Compound, Symmetry, Case, Functional, Remark, Result
CuAgYMg, "F4̄3m, no. 216", -, PBEsol, -, density of states N(E) averaged over approximately E_F ± 0.4 eV 0.647 states/eV per atom
AlPtTcTi, "F4̄3m, no. 216", "neutral antisite titanium on the platinum sublattice, 32-atom supercell, referenced to the pure elements", HSE06, doubtful: it includes the strain energy of another functional's geometry, formation enthalpy 2.8 eV
OsFrF₆, "R3̄, no. 148", "neutral lithium at an interstitial site, 24 atoms per supercell", DD-r²SCANH, -, calculated E_gap (HOMO-LUMO) 2.341 eV; total spin magnetic moment of the cell 8 Bohr magnetons; largest single-site spin moment (m_max) 1.849 Bohr magnetons
HgZn4S3Se2, Imm2, -, HSE06, -, calculated energy gap 2.0 eV
V5W4, I4/mmm, -, PBEsol, -, atomic volume 14 Å3/atom
CuNiTi₄, "P4/mmm, no. 123", -, MACE-MPA-0 (machine-learned potential), -, atomic volume 15 Å3/atom
MgGeNb₂O₈, "Cm, no. 8", "titanium-for-niobium substitution (site 2 of 2), 1 out of 8", r2SCAN, doubtful, largest single-site spin moment (m_max) 0.105 Bohr magnetons
cobalt sulfarsenide, "Pmn2₁, no. 31", "(010) facet, 18.1-Å-thick slab", HISS, doubtful: this k-mesh is coarse for a metal, vacuum work function 4.8 eV
ditantalum silicide, "I4/mcm, no. 140", "erbium-for-tantalum substitution, 1 out of 16", HSE12s, -, density of states N(E) averaged over approximately E_F ± 0.4 eV 0.460 states/eV per atom; near-E_F spin polarization 0.33 %; total spin magnetic moment of the cell 3.114 Bohr magnetons; largest single-site spin moment (m_max) 3.045 Bohr magnetons
YLaO₂Te, "I4mm, no. 107", "antimony-for-tellurium substitution, 1 out of 5", r2SCAN, -, total spin magnetic moment of the cell 1 Bohr magnetons; largest single-site spin moment (m_max) 0.386 Bohr magnetons
manganese gallate, "C2/m, no. 12", "(110) facet, 5.7-Å-thick slab", N12, not the ground state, valence band maximum below the vacuum level 4.3 eV
Ti3As, I-4, "V substituting for Ti (next to 2 As and 10 Ti), 1 in 24", HISS, -, density of states N(E) averaged over approximately E_F ± 0.4 eV 0.453 states/eV per atom
NpPd2Ge2, I4/mmm, "(100) surface, 4.1 Å film", PBEsol+SOC, -, density of states N(E) averaged over approximately E_F ± 0.2 eV 1.464 states/eV per atom; largest single-site spin moment (m_max) 3.561 Bohr magnetons; maximum absolute local orbital moment 3.636 Bohr magnetons
Pt2AuZn6, C2/m, -, MACE-MPA-0 (machine-learned potential), -, ΔH_f -0.3 eV per atom
TiMoS2Te2, P-6m2, "neutral Te-on-Ti antisite, 24-atom cell, from the pure elements", MACE-MPA-0 (machine-learned potential), doubtful: it includes the strain energy of another functional's geometry, formation enthalpy 4.2 eV
cinnabar-phase cadmium telluride, -, "zinc-for-cadmium substitution, 1 out of 12", r2SCAN, -, length of lattice vector a 4.523 angstrom; unit-cell edge length c 10.42 angstrom; average distance from the impurity site to the 4 nearest atoms 2.716 angstrom; volume change per atom -1.585 %
Ta₂ZrC₃, "I4/mmm, no. 139", -, PBEsol, -, density of states N(E) averaged over approximately E_F ± 0.4 eV 0.299 states/eV per atom
AlCoNb, "Pnma, no. 62", -, HSEsol, -, density of states N(E) averaged over approximately E_F ± 0.4 eV 0.590 states/eV per atom
IrRuCaSi₂, "I4̄m2, no. 119", "(100) facet, 6.2-Å-thick slab", v2-sregTM, -, density of states N(E) averaged over approximately E_F ± 0.2 eV 0.610 states/eV per atom
Mo₃WS₂Se₆, "Pmm2, no. 25", "iron-for-molybdenum substitution (site 2 of 3), 1 out of 6", rVV10, -, total spin magnetic moment of the cell 2 Bohr magnetons; largest single-site spin moment (m_max) 1.899 Bohr magnetons
AlIn₅Sb₆, "P4̄m2, no. 115", "neutral vacancy on the antimony sublattice (site 3 of 3), 24-atom supercell, referenced to the pure elements", r²SCAN+SOC, doubtful: it includes the strain energy of another functional's geometry, formation enthalpy 2.7 eV
Co₅MoTi₆, "Cmmm, no. 65", -, EAM (force field), -, lowest q = 0 optical phonon frequency ν_opt (minus sign if imaginary) 39.35 cm-1
RhInO₃ perovskite, -, "(100) facet, 10.8-Å-thick slab", HISS, doubtful: it includes the strain energy of another functional's geometry, surface energy per unit area 1.8 J m-2
InNaCs₂Br₆, "Fm3̄m, no. 225", "neutral oxygen at an interstitial site, 30 atoms per supercell", DD-RSH-CAM, -, calculated largest E_g near the Fermi energy 4.682 eV; calculated E_gap (HOMO-LUMO) 4.682 eV